How well do first-principles methods describe Pd25Ge9 (P-3)?

### Lattice constant c
| source | value | notes |
|---|---|---|
| DFT-r2SCAN | 10.64 Å | calculated |
| experiment | 10.6 Å | X-ray diffraction |
| experiment | 10.605 Å | - |

### Lattice constant a
| source | value | notes |
|---|---|---|
| DFT-r2SCAN | 7.408 Å | calculated |
| experiment | 7.351 Å | - |